Ba2Ca2Sb2S (I4/mmm) was studied in r2SCAN + spin-orbit coupling (remark: The undoped crystal's own electrons and holes change the coefficient by 10 μV/K or more up to 10¹⁸ per cm³ at 900 K, and the second set's often at heavier doping and lower temperature too. Those values hang on the gap, and on giving electrons and holes the same relaxation time. r2SCAN usually makes a gap too narrow. HSE06 gives these bands a gap of 0.88 eV), where its Seebeck tensor component S_aa at 300 K without doping equals -96 μV/K, its intrinsic Seebeck coefficient along the c axis at 600 K equals 217 μV/K and its intrinsic Seebeck coefficient along the c axis at 900 K equals 211 μV/K.
Within HSE06 + spin-orbit coupling, cubic SnPb3Te4 (Pm-3m) is found to have a S_undoped(300 K) of 6 μV/K, a S_undoped(600 K) of -35 μV/K and a S_undoped(900 K) of -39 μV/K.
Within HSE06 + spin-orbit coupling, monoclinic AuSb2S2 (P2_1/m) is found to have a Seebeck coefficient S of the undoped material in its most conductive direction at 300 K of -1 μV/K, a Seebeck coefficient S of the undoped material in its most conductive direction at 600 K of -2 μV/K, a Seebeck coefficient S of the undoped material in its most conductive direction at 900 K of -2 μV/K, an intrinsic Seebeck coefficient along the second most conductive axis at 300 K of 18 μV/K, an intrinsic Seebeck coefficient along the second most conductive axis at 600 K of 31 μV/K and an intrinsic Seebeck coefficient along the second most conductive axis at 900 K of 41 μV/K.
Within HSE06 + spin-orbit coupling, orthorhombic iron tetraphosphide (C222_1) is found to have a Seebeck tensor component S_aa at 900 K without doping of -145 μV/K, an intrinsic S_bb(900 K) of -194 μV/K and an intrinsic Seebeck coefficient along the c axis at 900 K of -154 μV/K.